Computed values

At the r2SCAN+rVV10 level, the reaction Al-N + H2 → Al-H + H-N of one molecule with one Al-N bond in amorphous AlN (at one 2.04 Å bond picked for a low transition state, with the attacked Al bonded to 4 N, and the leaving N to 4 Al at angles of 87°, 114° and 116° to the bond) (remark: barely checked against measurements; a learned potential made the glass; probably about 0.2 eV too low, to judge by coupled cluster on molecules; the search is unsure in glasses with a metal) shows a transition-state energy (relative to the free gas and the empty glass) of 0.75 eV and an activation barrier (from the molecule's lowest state beside the bond) of 0.32 eV. At the ωB97M-V//r2SCAN+rVV10 level, the reaction O-H* + TiCl4 → O-TiCl3* + HCl (first ligand exchange) on OH-terminated anatase TiO₂(001) with 4.7 terminal OH groups per nm² (lateral cell area of 1.28 nm²) (remark: r2SCAN+rVV10 missed its lab check on barriers; other bonds change too) shows a transition-state energy (relative to the separated reactants) of -0.54 eV and a reverse barrier (from the adsorbed products) of 0.12 eV. At the r2SCAN+rVV10 level, the reaction O-H* + MoF6 → O-MoF5* + HF at a full inhibitor layer of (dimethylamino)trimethylsilane (bound by SiMe3(NMe2) + H* → SiC3H9* + C2H7N; 2.8 per nm²) on amorphous SiO2 with 4.1 OH per nm² (1.45 nm² cell) (remark: not checked against measurements; one patch of a glass that a learned potential made; the slab has a lower form) shows a transition-state energy (relative to the separated reactants) of 1.42 eV, an activation barrier (from the adsorbed state) of 1.78 eV, a reaction energy (from the separated reactants to the adsorbed products) of 0.43 eV and a reaction energy (from the separated reactants to the separated products) of 0.80 eV. At the rev-vdW-DF2//r2SCAN+rVV10 level, the reaction O-H* + Ru(EtCp)2 → O-Ru(EtCp)* + EtCpH (Ru(EtCp)2 = bis(ethylcyclopentadienyl)ruthenium) at a full inhibitor layer of butanethiol (bound by BuSH + OH* → C4H9S* + H2O; 3.1 per nm²) on amorphous Ta₂O₅ film surface with an areal OH density of 4.7/nm² (slab cell with a surface area of 1.27 nm²) (remark: not checked against measurements; from a constrained structure, not a true saddle; one patch of a glass that a learned potential made; the slab has a lower form) shows a transition-state energy (relative to the separated reactants) of 0.70 eV, an activation barrier (from the adsorbed state) of 1.41 eV and a shift of the transition-state energy by the inhibitor (inhibited less uninhibited surface, each at its best site) of 0.42 eV. According to rev-vdW-DF2 on r2SCAN+rVV10 geometries, the reaction Si-CH3 + HF → Si-F + CH4 of one molecule with one Si-CH3 bond in a-SiC:H with 42 at.% H (modeled as Si₄₀C₄₄H₆₀) (for cleavage of one typical Si–C bond of length 1.86 Å, Si center bound to 4 C, departing C bound to 3 H and 1 Si, angles at C of 107°, 113° and 114° to the bond) (remark: barely checked against measurements; the glass is a bond-switching model; other bonds change too; probably about 0.2 eV too low, to judge by coupled cluster on molecules) has a transition-state energy (relative to the free gas and the empty glass) of 1.60 eV and an activation barrier (from the molecule's lowest state beside the bond) of 1.56 eV. At the rev-vdW-DF2//r2SCAN+rVV10 level, the reaction butanal → C4H7O* + H* (by C-H scission) on bare (001) face of TiSi₂ in the C54 structure (Strukturbericht notation) (slab cell with a surface area of 1.57 nm²) (remark: r2SCAN+rVV10 missed its lab check on barriers; other bonds change too; the slab has a lower form) shows a transition-state energy (relative to the separated reactants) of -1.56 eV. At the r2SCAN on r2SCAN+rVV10 geometries level, the reaction Si-O + H2O → Si-OH + H-O of one molecule with one Si-O bond in HfSiO₄ in non-crystalline form (at one 1.65 Å bond of the attacked SiO4 unit, selected for low transition-state energy, the leaving O bound to 1 Si and 2 Hf at 102° and 127° from the bond) (remark: barely checked against measurements; a learned potential made the glass; other bonds change too; probably about 0.2 eV too low, to judge by coupled cluster on molecules; the search is unsure in glasses with a metal; the highest of 2 saddles; the attacked bond doesn't fully break; a higher saddle may lie on the way) shows a transition-state energy (relative to the free gas and the empty glass) of -0.11 eV. According to HSE06-D3(BJ)//r2SCAN+rVV10, the reaction O-[C4H12NSi]* + Hf(OtBu)4 → O-Hf(OtBu)3* + [C4H12NSi]OtBu (Hf(OtBu)4 = tetrakis(tert-butoxo)hafnium) at a full inhibitor layer of bis(dimethylamino)dimethylsilane (bound by SiMe2(NMe2)2 + H* → SiC4H12N* + C2H7N; 1.7 per nm²), less one molecule per cell, on amorphous HfO₂ film surface with an areal OH density of 6.7/nm² (slab cell with a surface area of 1.19 nm²) (remark: not checked against measurements; from a constrained structure, not a true saddle; one patch of a glass that a learned potential made) has a transition-state energy (relative to the separated reactants) of -0.08 eV. At the r2SCAN on r2SCAN+rVV10 geometries level, the reaction Si-H + CH3OH → Si-OCH3 + H2 of one molecule with one Si-H bond in a-SiCN:H with 39 at.% H (modeled as Si₃₆N₂₂C₂₈H₅₄) (lowest value found among bonds of this type) (remark: barely checked against measurements; the glass is a bond-switching model; probably about 0.2 eV too low, to judge by coupled cluster on molecules) shows a transition-state energy (relative to the free gas and the empty glass) of 1.23 eV. According to optB88-vdW//r2SCAN+rVV10, the reaction [C2H6N]* + AlMe2(OiPr) → Me* + [C2H6N]AlMe(OiPr) (AlMe2(OiPr) = isopropoxodimethylaluminium) at a full inhibitor layer of bis(dimethylamino)dimethylsilane (bound by SiMe2(NMe2)2 → SiC4H12N* + C2H6N*; 1.3 per nm²) on W (110), bare (slab cell with a surface area of 1.48 nm²) (remark: not checked against measurements; the top may be a constrained point on the way into the layer) has a transition-state energy (relative to the separated reactants) of 0.60 eV. According to PBE0-D3(BJ) on r2SCAN+rVV10 geometries, the reaction Si-OH + H2O → Si-OH + H2O of one molecule with one Si-OH bond in SiO₂ glass with six Si atoms per OH group (represented by Si₃₆O₇₅H₆) (single typical site, bond length 1.61 Å, target Si coordination: 4 O, leaving O coordination: 1 H and 1 Si, angle to the bond at O: 127°) (remark: barely checked against measurements; the glass is a bond-switching model; probably about 0.2 eV too low, to judge by coupled cluster on molecules) has a transition-state energy (relative to the free gas and the empty glass) of 1.01 eV and an activation barrier (from the molecule's lowest state beside the bond) of 1.49 eV. According to r2SCAN+rVV10, the reaction MoO2Cl2 → MoO2Cl* + Cl* at a full inhibitor layer of butylphosphonic acid (bound by BuPO3H2 → PC4H10O3* + ½ H2; 5.6 per nm²) on bare TiN(100) (1.78 nm² cell) (remark: not checked against measurements; from a constrained structure, not a true saddle; its electronic state is in doubt) has a transition-state energy (relative to the separated reactants) of 5.66 eV, an activation barrier (from the adsorbed state) of 6.18 eV and a shift of the transition-state energy by the inhibitor (inhibited less uninhibited surface, each at its best site) of 9.61 eV.